- CH3C(C)C(CH3)CO adsorbate on Ru(10-15): rev-vdW-DF2 (remark: this method missed its lab check) E_form (ref. CH4(g), H2O(g), H2(g)) 4.05 eV